VTiGe in #129 (+1.2% shear strain between [001] and [110]) was studied in HSE06, where its calculated electronic band gap equals 0.00 eV.

Within optB88-vdW, α-V2O5 in #59 (-1.5% biaxial strain in the (100) plane) is found to have a calculated electronic band gap of 1.75 eV. Measurements on unstrained V2O5 (Pmmn) find a band gap of 2.2 eV (indirect).

Within r2SCAN, NiAs-type BaO in #194 (+2.4% uniaxial strain along [1-100], other dimensions held) is found to have a calculated electronic band gap of 2.86 eV. Experimentally, unstrained BaO (rocksalt, Fm-3m) has a band gap of 4.0 eV.

Within LDA, LiAgO in F-43m is found to have a calculated electronic band gap of 0.00 eV.

Hg3Se2Te in #5 was studied in PBE0-1/3+SOC, where its calculated electronic band gap equals 1.66 eV.

Hg2Ge2P3Bi in C2 was studied in PBEsol, where its calculated electronic band gap equals 0.00 eV.

AgYCaSrSe4 in #10 (-1.6% biaxial strain in the (001) plane) was studied in r2SCAN, where its calculated electronic band gap equals 1.20 eV.

Within HSE12s, AlSc3N4 in #221 (+3% biaxial strain in the (001) plane) is found to have a calculated electronic band gap of 1.59 eV.

Within PBEsol, NiTi3Co4 in #229 is found to have a calculated electronic band gap of 0.00 eV.

Within HSE06, Al2TeSe4 in #87 is found to have a calculated electronic band gap of 2.23 eV.

Within HSE06, Ni7Co in #225 (on the lattice of CoIr7) is found to have a calculated electronic band gap of 0.00 eV.

Within r2SCAN, RaNa4P2 in #166 (-1% uniaxial strain along [1-100]) is found to have a calculated electronic band gap of 1.21 eV.

GaB2P3 in #156 (+1.6% biaxial strain in the (0001) plane) was studied in LDA, where its calculated electronic band gap equals 0.15 eV.

Within GW (G0W0@r2SCAN), LaGeN2F in #63 (-2.4% uniaxial strain along [100], other dimensions held) is found to have a calculated electronic band gap of 2.85 eV.

Au3In in Pmm2 was studied in HSE06, where its calculated electronic band gap equals 0.00 eV.

Within HSE06, CdNaCsO2 in #12 is found to have a calculated electronic band gap of 2.50 eV.

Within vdW-DF3-opt1, Al in #139 is found to have a calculated electronic band gap of 0.00 eV. In the lab, Al (Fm-3m) shows a band gap of 0 eV (a metal, no gap).

InSc3N4 in #139 was studied in HSE06, where its calculated electronic band gap equals 1.58 eV.

Ga5PAs3Sb in #44 was studied in HSE06, where its calculated electronic band gap equals 1.05 eV.

V3NbPt4 in #139 was studied in HSE12, where its calculated electronic band gap equals 0.00 eV.

Within RS-DDH, YAsO3 in #160 is found to have a calculated electronic band gap of 6.72 eV.

Within r2SCAN, Ti4CAs2N in #164 is found to have a calculated electronic band gap of 0.00 eV.

PdLi2F3Cl in #38 was studied in r2SCAN+D3(BJ)-ATM, where its calculated electronic band gap equals 0.35 eV.

Within SCAN+rVV10, HgMgO2 in #166 (+2% uniaxial strain along [1-100]) is found to have a calculated electronic band gap of 2.17 eV.